Simulation summary

r²SCAN gives In4NP2Sb (space group #25) a density ρ of 5.499 g/cm3, an average distance from each atom to its closest neighbor of 2.477 angstrom, a lattice constant a of 4.132 angstrom, a lattice parameter b of 4.150 angstrom, a c lattice constant of 11.57 angstrom and an average distance from the In site to the atoms in its nearest-neighbour shell of 2.505 angstrom.